DFT results

Calculations on cubic ordered Zr0.25Ti0.75N in Pm-3m with r2SCAN+rVV10 yield a total magnetic moment per atom of 0.0 μB/atom.